Calculated properties

Crystal  Symmetry  Case  Functional  Remark  Highest optical phonon frequency at Γ [cm^-1]
Sn5Pb4Si (tin lead silicide)  R3m  -  r2SCAN  without LO-TO splitting  312
SnTe  P63mc  -  rVV10  without LO-TO splitting  160
CdZnSSe  P3m1  -0.8% biaxial strain in the (0001) plane  PET-MAD-S 1.6 (machine-learned potential)  without LO-TO splitting  335
TiIrCoAl intermetallic  F-43m  pressure: 16 GPa  HSE06  without LO-TO splitting  364
Ti6BAs2  P-62m  -  PBEsol  without LO-TO splitting  605
Ta3Au intermetallic  P4/mmm  -  PBEsol  without LO-TO splitting  179
Cs2ScAlTe4  C2  +3% biaxial strain in the (001) plane, other dimensions held  PBEsol  without LO-TO splitting  332
Pd3Cu intermetallic  Pmmm  -  HSE03  without LO-TO splitting  216
In2Al2AsP3  P3m1  -  HSE06  without LO-TO splitting  443
WRh2  Immm  on the lattice of WCo2  PET-OMat-S (machine-learned potential)  without LO-TO splitting  312
TaPd2 intermetallic  Immm  -1.5% isotropic strain within the (100) plane  HSE06  without LO-TO splitting  220
ZrRh2Li  P4/mmm  +2.4% shear strain between [110] and [001]  r2SCAN  without LO-TO splitting  447